First-principles data

compound & symmetry & system & method & result & experiment \\
\hline
L12 Cu3Au & Pm-3m & - & r2SCAN, from the Fermi surface & average plasma frequency 7.58 eV & - \\
(201) Tm3S4 surface & Cmmm & - & DFT-r2SCAN & E_vac − E_F 3.11 eV & - \\
Zn4Be3Si3O13 & P-43n & temperature: 300 & Boltzmann equation in r2SCAN & lattice thermal conductivity (κ_xx + κ_yy + κ_zz)/3 at 300 K (r2SCAN, BTE) 18.71 W/mK; smallest principal value of the lattice thermal conductivity tensor at 300 K from the Boltzmann transport equation with r²SCAN 18.71 W/mK; anisotropy factor κ_lat(max)/κ_lat(min) at T = 300 K from the BTE with the r2SCAN meta-GGA 1.00; mean ratio of phonon line width to phonon frequency at 300 K (DFT-BTE, r2SCAN) 1.11 %; ratio of coherence conductivity κ_c to total lattice thermal conductivity κ_L at 300 K (BTE with the r2SCAN functional) 3.38 % & - \\
ZnGa2GeP4 & I-4 & - & DFT-r2SCAN & mass per unit volume 4.15 g/cm^3; E_hull (compound itself excluded from the hull) 8 meV per atom; cohesion energy 3.47 eV/atom & - \\
Al3AsSe3 & R3m & (11-20) surface & r2SCAN+rVV10 & surface energy σ 0.90 J/m2 & - \\
BiCuS & P1 & - & DFT-r2SCAN & mass per unit volume 7.06 g/cm^3; E_hull (compound itself excluded from the hull) 75 meV per atom; cohesion energy 3.21 eV/atom; electronic density of states at the Fermi level N(E_F) 0.09 per eV per atom & - \\
Zn3Ru8Te19 & Cmc21 & - & r2SCAN+rVV10 & modulus of rigidity 56 GPa; modulus of elasticity 143 GPa & - \\
lithium sulphide & P63/mmc & - & HSE06+D3 & theoretical E_g^dir 4.87 eV; mass per unit volume 1.78 g/cm^3; E_hull (compound itself excluded from the hull) 184 meV per atom & Li2S (Fm-3m): density 1.66 g/cm³ (given as specific gravity) \\
ordered Cs2Ga0.5Al0.5SbTe & C2 & temperature: 300 & DFT-r2SCAN & r2SCAN Boltzmann-transport lattice thermal conductivity κ_l along the best-conducting direction at 300 K 1.03 W/mK; average lattice thermal conductivity κ_L at 300 K without isotope scattering (Boltzmann transport equation, r2SCAN) 0.62 W/mK; four-phonon scattering rate of heat-carrying phonons normalized to their total rate at 300 K (Boltzmann equation, r2SCAN functional) 11.0 %; phonon mean free path at 50% cumulative lattice thermal conductivity at 300 K (BTE, r2SCAN) 20.7 nm; lattice thermal conductivity κ_a at 300 K from r2SCAN BTE calculations 0.37 W/mK; b-axis lattice thermal conductivity at 300 K from the Boltzmann transport equation with r2SCAN 1.03 W/mK & - \\
TiNb & Cmmm & - & DFT-r2SCAN & root-mean-square Fermi speed ⟨v_F²⟩^(1/2) 4.87 10⁵ m/s; plasma frequency ω_p along a 6.73 eV; Drude plasma frequency for E ∥ b 6.67 eV; plasma frequency ω_p along c 6.10 eV & - \\
Ba5YO6 & C2/m & - & DFT-r2SCAN & magnetic moment 0.00 μB/atom & - \\
Cu2SiTe3 & Pnma & temperature: 900, bands: hse06, carriers: holes, doping: 19 & perturbation theory (r2SCAN) & high-frequency dielectric constant used as input to AMSET 12.8 & - \\
ZnGaAsS & R3m & - & DFT-HSE06 & theoretical bandgap energy 1.85 eV & - \\
ordered BaSb1.5As0.5 & Pm & - & r2SCAN+rVV10 & formation energy from the elements -0.91 eV/atom & - \\
TiMo2 & I4/mmm & - & r2SCAN, from the Fermi surface & average plasma frequency 6.10 eV & - \\
Sr2AgCu2V3O12 & I41/a & - & DFT-r2SCAN & modulus of rigidity 35 GPa; modulus of elasticity 93 GPa & - \\
dimagnesium carbide & P42/mnm & - & DFT-r2SCAN & magnetic moment 0.00 μB/atom & - \\
ScMgB4 & P6/mmm & - & DFT-r2SCAN & bulk elastic modulus 171 GPa & - \\
SrZn(CN2)2 & Ccce & - & r2SCANh & formation energy from the elements -0.53 eV/atom & - \\
AlTi2AsO8 & C222 & temperature: 300 & DFT-HSE06 & lattice thermal conductivity along the most conductive direction at 300 K from the Boltzmann transport equation with HSE06 19.63 W/mK; average isotopically pure lattice thermal conductivity at 300 K (BTE, HSE06) 19.10 W/mK; proportion of heat-carrying phonon scattering due to 4-phonon interactions at 300 K (Peierls-Boltzmann equation, HSE06 hybrid functional) 3.8 %; Λ_50 at 300 K (phonon BTE, HSE06) 71.8 nm; κ_ph(300 K) along a from HSE06 Boltzmann transport calculations 18.25 W/mK; b-axis lattice thermal conductivity at 300 K (HSE06, phonon BTE) 19.22 W/mK & - \\
Gd2W2O9 & P21/c & - & DFT-HSE06 & theoretical bandgap energy 4.74 eV & - \\
HgBe4Te5 & I-4m2 & temperature: 300 & Boltzmann equation in r2SCAN+rVV10 & lattice thermal conductivity (κ_xx + κ_yy + κ_zz)/3 at 300 K (r2SCAN, BTE) 4.32 W/mK; minimum over directions of the lattice thermal conductivity (LTC) at 300 K using r²SCAN with a dispersion correction 1.55 W/mK; lattice thermal conductivity anisotropy κ_max/κ_min at 300 K (dispersion-corrected r2SCAN) 3.7; mean relative phonon linewidth at 300 K (dispersion-corrected r2SCAN) 1.6 %; ratio of coherence conductivity κ_c to total lattice thermal conductivity κ_L at 300 K (BTE with the r2SCAN functional) 2.70 % & - \\
ZnIn2GeN4 & I-4 & carriers: holes & DFT-HSE06 & minimum effective mass of holes over all directions at the HSE06 level 0.94 m_0; largest principal hole effective mass (HSE06) 0.94 m_0; assured HSE06 hole DOS effective mass 1.77 m_0; hole Fermi surface complexity factor (HSE06) 2.6; assured hole Fermi surface complexity factor (HSE06) 2.6; minimum vertical separation between the two highest valence bands near the VBM (HSE06) 0.01 eV & - \\
BeAl3As3Se & Pmn21 & - & HSEsol & theoretical bandgap energy 2.33 eV & - \\
(210) Ta5As4 surface & I4/m & - & r2SCAN+rVV10 & E_vac − E_F 3.94 eV & - \\
(BF3)(SOF2)(CF4)2 & P1 & - & DFT-HSE06 & theoretical E_g^dir 7.59 eV & - \\
Nd7ThB48 & P4/mmm & - & DFT-r2SCAN & variation of reflectance R with polarisation at 555 nm 2 points & - \\
Sc3SnN & Pm-3m & spin-orbit: if heavy & the bands' velocities (r2SCAN, with PBEsol's spin-orbit correction) & r2SCAN plasma frequency 3.74 eV & - \\
Ti3Nb2N4 & P-3m1 & spin-orbit: if heavy & phonons alone in r2SCAN, at 300 K & r2SCAN electron-phonon resistivity at 300 K, SOC-corrected where applicable 31.66 μΩ-cm; conduction-electron mean free path at 300 K calculated with r2SCAN plus any correction for spin-orbit interaction 3.5 nm & - \\
BaIn2O4 & P21/c & - & r2SCAN+rVV10 & formation energy from the elements -2.22 eV/atom & - \\
CsBi(CO3)2 & P-1 & - & HSE06 with spin-orbit coupling & HSE06 spin splitting at the conduction band minimum 0.000 meV; HSE06+SOC band gap 4.27 eV; HSE06 spin-splitting energy ΔE at the VBM 0.000 meV; HSE06 k-linear spin-splitting coefficient at the VBM 0.00 eV Å; HSE06 k-linear spin-splitting coefficient at the CBM 0.00 eV Å; difference between the minimum direct gap and the fundamental gap (HSE06+SOC) 0.00 eV & - \\
(001) AlC2P surface & I-42d & - & DFT-r2SCAN & surface energy σ 2.45 J/m2 & - \\